Computed values

1. C11b MoSi2, In-on-Mo substitution (In_{Mo}): DFT-r2SCAN (remark: not checked against measurements) relaxation volume 11.3 Å³, slope of the formation energy with tensile biaxial strain in the (001) plane -336 meV/%, slope of the formation energy with tensile strain under uniaxial stress along [100] -128 meV/%